Within HISS + transition-state theory with a kT/h prefactor, an ordinary bond between two C atoms close to where SiO2 meets the polar faces of 4H-SiC (interface model 4) (1.1 Å into the 4H-SiC from interface 1, the Si face, (0001), of 4H-SiC against SiO2, total charge +1, reaction: among the atoms of C-H-C, a step that breaks C-H and forms C-C and O-H) (remark: one path at one site in one model; a more direct path may be much lower; the products have a lower arrangement; not checked against measurements) is found to have a common logarithm of the zero-point-corrected back-reaction rate in s⁻¹ at 125 °C of -0.4 and a common logarithm of the zero-point-corrected back-reaction rate in s⁻¹ at 400 °C of 5.2.
a near-interface Si dangling-bond defect backed by one Si and two O in SiO2 on Si(111) (1.4 Å into the amorphous SiO2 from interface 1, total charge 0, reaction: Si• + HCl → Si-Cl + H) was studied in LC-ωPBE + transition-state theory with a kT/h prefactor (remark: one path at one site in one model; the released atom ends up bonded, not free; an end point may not be fully relaxed; more than one step, with one saddle converged; not checked against measurements), where its common logarithm of the zero-point-corrected back-reaction rate in s⁻¹ at 125 °C equals -7.0 and its common logarithm of the zero-point-corrected back-reaction rate in s⁻¹ at 400 °C equals 1.4.
Within r2SCAN + transition-state theory with a kT/h prefactor, a dangling bond on an As atom bonded to two Ga and one As, near the interface of Al2O3 deposited on the As-terminated GaAs(001) surface (1.6 Å into the GaAs from interface 2, the lower As-terminated (001) face of GaAs against Al2O3, total charge 0, reaction: As-H + H2O → As-OH + H2) (remark: one path at one site in one model; a route with other bond changes is lower; an end point may not be fully relaxed; more than one step, with one saddle converged; a lower spin state wasn't relaxed; not checked against measurements) is found to have a common logarithm of the zero-point-corrected back-reaction rate in s⁻¹ at 125 °C of -11.8 and a common logarithm of the zero-point-corrected back-reaction rate in s⁻¹ at 400 °C of -1.4.
an O vacancy near the interface of SiO2 on Si-strained Si0.5Ge0.5(001) (5.7 Å into the amorphous SiO2 from interface 1, total charge +1, reaction: Si-H-Si → Si-Si + H on a nearby anion) was studied in r2SCAN + transition-state theory with a kT/h prefactor (remark: one path at one site in one model; the products have a lower arrangement; not checked against measurements), where its common logarithm of the zero-point-corrected back-reaction rate in s⁻¹ at 125 °C equals -3.2 and its common logarithm of the zero-point-corrected back-reaction rate in s⁻¹ at 400 °C equals 3.6.
a Si dangling bond (backed by three Si) near the interface of HfSiO4 on Si(001) (0.6 Å into the Si from interface 1, the upper (001) face of Si against HfSiO4, total charge 0, reaction: Si• + H2S → Si-SH + H) was studied in r2SCAN + transition-state theory with a kT/h prefactor (remark: one path at one site in one model; a route with other bond changes is lower; the released atom ends up bonded, not free; an end point may not be fully relaxed; more than one step, with one saddle converged; not checked against measurements), where its common logarithm of the zero-point-corrected back-reaction rate in s⁻¹ at 125 °C equals 9.5 and its common logarithm of the zero-point-corrected back-reaction rate in s⁻¹ at 400 °C equals 11.1.